{"compound": "lanthanum aluminum germanide (La2AlGe2)", "space_group": "Immm", "system": "(110) slab", "method": "r²SCAN+rVV10", "WF [eV]": 3.00}
{"compound": "tantalum nickel phosphide (Ta2NiP)", "space_group": "P2_1/m", "system": "(11-2) slab, spin-restricted", "method": "r2SCAN", "WF [eV]": 4.39}
{"compound": "ThPb3 intermetallic", "space_group": "Pm-3m", "system": "(110) slab", "method": "r2SCAN", "WF [eV]": 3.48}
{"compound": "scandium rhodium germanide (ScRhGe)", "space_group": "Pnma", "system": "(210) slab", "method": "r2SCAN", "WF [eV]": 4.25}